Computed values

At the HSE03 level, orthorhombic AuGe4 [Ccce] shows an atomic volume of 19 Å3/atom.